Simulation summary

trigonal Ga₃SbAs₂ in #156 | HSE06 | theoretical gap between filled and empty levels 0.118 eV
YInN2 in P4/nmm, Sn substituting for In, 1 in 8 | SCAN | theoretical gap between filled and empty levels 0.000 eV
monoclinic Sn₂Ge₃Si₃ in #8 | WC | theoretical gap between filled and empty levels 0.114 eV
zinc-blende SiGe, neutral silicon vacancy (VSi), cell size N_atoms = 54 | PBE | theoretical gap between filled and empty levels 0.000 eV
2H-molybdenum(IV) sulfide in #194, arsenic replacing sulfur (AsS), biaxial ε∥ = +1.5% on (0001), doping level 1/16 | LDA | theoretical gap between filled and empty levels 0.000 eV
In2Ga3As5 in P1, neutral In-on-As antisite (site 1 of 5), 30-atom cell | PBE | theoretical gap between filled and empty levels 0.000 eV
tetragonal Sr₂CuTeO₆ (strontium copper tellurate) in #87, nitrogen replacing oxygen (NO) (5-fold site), with 16.7% nitrogen | HSEsol | theoretical gap between filled and empty levels 1.589 eV | net spin moment of the cell 2 μB | largest spin moment on one atom 0.730 μB
triclinic SnSiGe₂ in #1, neutral silicon vacancy (VSi) (site 3 of 3), cell size N_atoms = 24 | WC | theoretical gap between filled and empty levels 0.000 eV